{"formula": "atomic Si adsorbed on Si-terminated C54-TiSi2(111)", "xc": "optB88-vdW//rev-vdW-DF2", "remark": "the same calculation in rev-vdW-DF2 missed its lab check; the surface itself rearranges", "formation energy referenced to gas-phase SiH4 and H2 [eV]": 0.15}
{"formula": "Ga2O3 in the amorphous phase", "case": "O atom (bonded to 2 Ga at 1.77 to 1.80 Å), pristine, quenched model 4", "xc": "LAK on r2SCAN geometries", "remark": "such values missed their lab check; a learned potential made the glass", "NQCC C_Q for ¹⁷O [MHz]": -4.07}
{"formula": "gaseous SiH2(SMe)", "case": "name: dihydrido(methanethiolato)silicon", "xc": "ωB97M-V//ωB97X-D3(BJ)", "cation relaxation energy (E_relaxed − E_neutral geometry) [eV]": -0.91, "energy of the optimised anion relative to the vertically formed anion [eV]": -0.72}
{"formula": "Ta_Li defect at the (11-20) 180° domain wall in R3c LiTaO3", "case": "Y-wall, charge state +4, defect site (0.25, 0.25, 0.25) in rhombohedral coordinates of the non-polar reference structure, 81 Å² wall area per defect", "xc": "LDA on r2SCAN+rVV10 geometries", "remark": "not checked against measurements; the periodic cell distorts the wall's potential step; uncorrected for its images' field, which can attract the wall", "Eb (wall step through the defect, easier direction) [eV]": 1.065, "activation energy of the single wall step that crosses the defect, taken in the harder direction [eV]": 1.091, "overall migration barrier of the domain wall past the defect in the easier direction [eV]": 1.103, "maximum cumulative energy rise as the domain wall passes the defect, harder direction [eV]": 1.137}
{"formula": "the reaction C2H4* + O* → CH2CH* + OH* on Mo(111)", "xc": "harmonic transition-state theory on rev-vdW-DF2", "remark": "this method missed its lab check on barriers", "log10 of the forward rate constant in s⁻¹ at 200 °C, per site at unit coverages": 2.0, "log10 of the forward rate constant in s⁻¹ at 300 °C, per site at unit coverages": 3.8, "log10 of the forward rate constant in s⁻¹ at 400 °C, per site at unit coverages": 5.2, "log10 kb (s⁻¹ per site, unit coverages) at 300 °C": 8.4}
{"formula": "SiO2 on Si(110) (model 2)", "case": "O atom (bonded to 2 Si at 1.62 to 1.63 Å with an angle of 154°; 0.8 Å into the Si from the interface) in a stack", "xc": "HSE", "remark": "one small model of the interface", "ground-state intrinsic atomic orbital charge q_IAO of O [e]": -0.90}
{"formula": "gas-phase reaction CH3CH(CH3)NC(CH3)NC(CH3)CH3 → CH3C(CH3)NC(CH3)NH + CH3CHCH2", "xc": "RPBE//PBE0-D3(BJ)", "remark": "not checked against measurements", "enthalpy of reaction at 298 K [kJ/mol]": 41.3}
{"formula": "gas-phase oxidative addition IrCp + SiH2Cl2 → IrH(SiHCl2)Cp", "xc": "ωB97X-D3(BJ)", "Hirshfeld charge at the Ir center of the product [e]": -0.01}